Calculated properties

Fr2NiF5 in No. 123, on the lattice of Fr2PdF5 by PBEsol → average DOS within approximately ±0.2 eV of the Fermi level 0.110 states/eV per atom, spin polarisation of the electronic states near the Fermi level 3.70 %, maximum local spin moment 0.092 μB
Nb6FeBi2 in No. 189 by r2SCAN+rVV10 → average DOS within approximately ±0.2 eV of the Fermi level 0.710 states/eV per atom
Bi2SbGaTe6 in No. 160 by MVS → average DOS within approximately ±0.2 eV of the Fermi level 0.043 states/eV per atom
In2AlAs3 in No. 139 by r2SCAN+D4 → average DOS within approximately ±0.2 eV of the Fermi level 0.468 states/eV per atom